Computed values

DFT-LDA gives Y2GeMoO8 (#82) a ΔHf of -3.00 eV per atom.